carbonyl sulfide (COS) [R3m], P = 4.5 GPa / rev-vdW-DF2 / orientationally averaged effective hole mass (harmonic average): 2.532 m0
Al3Ga5SSe7 [P3m1], applied [11-20]–[0001] shear of +1.5% / rev-vdW-DF2 / orientationally averaged effective hole mass (harmonic average): 0.343 m0 / strain energy per atom: 0.148 meV atom⁻¹ / shear stress: 0.131 GPa
Al3Ga5Se5Te3 [P3m1], P = 0.5 GPa / GLLB-SC / orientationally averaged effective hole mass (harmonic average): 0.299 m0
K2NiF4-type Ca2GeO4 [I4/mmm] / r2SCAN / orientationally averaged effective hole mass (harmonic average): 1.284 m0 / median photon energy of the optical transitions: 9.858 eV